Computed values

1. MoReS2Te2 (Imm2), +3% biaxial strain in the (001) plane: PBE DOS near EF (about ±0.4 eV) 0.412 states/eV per atom, strain energy 7.346 meV atom⁻¹, average in-plane stress (σxx + σyy)/2 (tensile > 0) 1.459 GPa